When LuMnOTe2 (C2/m, monoclinic) is calculated with PBEsol+SOC, the average DOS within approximately ±0.2 eV of the Fermi level is 0.366 states/eV per atom, the max. atomic spin moment m_s is 3.938 μB and the maximum absolute local orbital moment is 0.068 μB.